Simulation summary

Compound  Space group  System  Functional  Remark  E_f [eV atom⁻¹]  experiment
NbMnPb2Si2  C2/m  -  PBE  doubtful: it includes the strain energy of another functional's geometry  0.31  -
Cd5Hg3Te8  Pm  Pm ordering, 33% unlike pairs  r2SCAN  -  -0.42  -
BiSc3Se3Te3  -  sheet  r2SCAN  -  -1.30  -
HfZrVN3  P-3m1  P-3m1 order with 33% unlike pairs  LDA  -  -1.88  -
InAlN2  P3m1  -  PBE  doubtful: it includes the strain energy of another functional's geometry  -0.69  -
Pd3Ag3Sn2  Pmm2  -  SCAN  doubtful: it includes the strain energy of another functional's geometry  -0.23  -
ZnFeSe2  P-4m2  -  PBE  not the ground state; doubtful: it includes the strain energy of another functional's geometry  -0.23  -
Cu2HgTiS4  I-42m  -  PBEsol  -  -0.61  -
D022 TiAl3  I4/mmm  -  LAK  doubtful: it includes the strain energy of another functional's geometry  -0.43  formation enthalpy = -35 kcal/mol (298 K)
InGa2As2P  P3m1  -  PBE  doubtful: it includes the strain energy of another functional's geometry  -0.27  -
NiIn2  Fm-3m  -  LDA  -  -0.20  -
AgAlO2  R3m  -  PBE  -  -1.89  -
CoTi2  P-3m1  -  PET-OMat-S (machine-learned potential)  -  -0.03  -
Zr2Ni2In  P4/mbm  -  PET-OMat-S (machine-learned potential)  -  -0.52  -
ScGaO3  Pm-3m  -  SevenNet-0 (machine-learned potential)  -  -1.51  -
K2CdF2I2  P4/mmm  -  r2SCAN+D3(BJ)  -  -2.13  -